Q: What does DFT-HSE06 give for an O vacancy with 2 N in place of 2 O beside it near the interface of amorphous HfO2 on amorphous In2O3 (0.6 Å into the amorphous In2O3 from interface 1) (remark: one site in one model; shallow levels aren't counted; the defect moves or rebonds away from this site; a nearby site is lower; a lower state of another sort isn't counted; includes a wider rearrangement of the stack)?
A: The stable charge with the Fermi level at the VBM of amorphous In2O3 is 4 e and the stable charge with the Fermi level at the CBM of amorphous In2O3 is 3 e.